Calculated properties

Within r2SCAN+DMFT at 600 K with a fixed double counting, NiFeB2 (Pmn2_1) (double counting: fixed, bands: r2scan, kelvin: 600) (remark: with mostly assumed scattering) is found to have a paramagnetic DMFT electronic thermal conductivity at 600 K of 16.7 W/(m K).
Co8Ir (I4/mmm) was studied in r2SCAN+DMFT at 600 K with a fixed double counting (remark: with mostly assumed scattering), where its paramagnetic DMFT electronic thermal conductivity at 600 K equals 53.5 W/(m K).
KBa2CrNbReO9 (P63mc) was studied in r2SCAN+DMFT at 600 K (remark: with mostly assumed scattering), where its paramagnetic DMFT electronic thermal conductivity at 600 K equals 3.1 W/(m K) and its paramagnetic-state power factor at 600 K from dynamical mean-field theory equals 1.8 μW/(cm K²).
MgCo (Fd-3m) (double counting: fixed, bands: r2scan, kelvin: 600) was studied in r2SCAN+DMFT at 600 K with a fixed double counting (remark: with mostly assumed scattering), where its paramagnetic DMFT electronic thermal conductivity at 600 K equals 13.5 W/(m K).
Within r2SCAN+DMFT at 600 K, Ca2CuN2 (I4/mmm) (double counting: following, bands: r2scan, kelvin: 600) (remark: with mostly assumed scattering) is found to have a paramagnetic DMFT electronic thermal conductivity at 600 K of 14.3 W/(m K).
Within r2SCAN+DMFT at 600 K, CoLaN2 (I-42d) (double counting: following, bands: r2scan, kelvin: 600) (remark: with mostly assumed scattering) is found to have a paramagnetic DMFT electronic thermal conductivity at 600 K of 8.7 W/(m K).
Within r2SCAN+DMFT at 600 K with a fixed double counting, Al2NiMn2B2 (P2/m) (double counting: fixed, bands: r2scan, kelvin: 600) (remark: with mostly assumed scattering) is found to have a paramagnetic DMFT electronic thermal conductivity at 600 K of 7.9 W/(m K).
Within r2SCAN+DMFT at 600 K with a fixed double counting, Fe3MnSi4 (R3) (double counting: fixed, bands: r2scan, kelvin: 600) (remark: with mostly assumed scattering) is found to have a paramagnetic DMFT electronic thermal conductivity at 600 K of 4.5 W/(m K).
Rh3Cr (P6_3/mmc) (double counting: fixed, bands: r2scan, kelvin: 600) was studied in r2SCAN+DMFT at 600 K with a fixed double counting (remark: with mostly assumed scattering), where its paramagnetic DMFT electronic thermal conductivity at 600 K equals 46.7 W/(m K).
Ni4TlO8 (I4/m) (double counting: following, bands: r2scan, kelvin: 600) was studied in r2SCAN+DMFT at 600 K (remark: with mostly assumed scattering), where its paramagnetic DMFT electronic thermal conductivity at 600 K equals 7.5 W/(m K).
Within r2SCAN+DMFT at 600 K with a fixed double counting, CuNiCo6B4 (Pm) (double counting: fixed, bands: r2scan, kelvin: 600) (remark: with mostly assumed scattering) is found to have a paramagnetic DMFT electronic thermal conductivity at 600 K of 19.8 W/(m K).
Within r2SCAN+DMFT at 600 K with a fixed double counting, ScCoSn (P-62m) (double counting: fixed, bands: r2scan, kelvin: 600) (remark: with mostly assumed scattering) is found to have a paramagnetic DMFT electronic thermal conductivity at 600 K of 18.0 W/(m K).
CuAl2-type FeZr2 (double counting: fixed, bands: r2scan, kelvin: 600) was studied in r2SCAN+DMFT at 600 K with a fixed double counting (remark: with mostly assumed scattering), where its paramagnetic DMFT electronic thermal conductivity at 600 K equals 28.2 W/(m K).
Within r2SCAN+DMFT at 600 K, CaIrO3 (Pnma) (double counting: following, bands: r2scan, kelvin: 600) (remark: with mostly assumed scattering) is found to have a paramagnetic DMFT electronic thermal conductivity at 600 K of 6.0 W/(m K).
Ga11Fe4Ge (P2/m) (double counting: fixed, bands: r2scan, kelvin: 600) was studied in r2SCAN+DMFT at 600 K with a fixed double counting (remark: with mostly assumed scattering), where its paramagnetic DMFT electronic thermal conductivity at 600 K equals 2.3 W/(m K).
AlGaFe3 (R-3m) was studied in r2SCAN+DMFT at 600 K with a fixed double counting, where its paramagnetic DMFT electronic thermal conductivity at 600 K equals 9.8 W/(m K).